Computed values

rev-vdW-DF2 gives a single Ag adatom on the bare Ti termination of TiN(111) (remark: the program warned about an electronic state) a d_min(adatom–Ti) at the saddle point of the lowest-energy hopping path of 2.66 Å, a Δz from the clean surface's topmost atom, at the saddle point of the hop with the lowest activation energy of 2.16 Å, a Bader charge at the transition state of the lowest-barrier hop of -0.60 e and an abs(μ_spin) on the adatom (Hirshfeld, easiest-hop saddle) of 0.07 Bohr magnetons.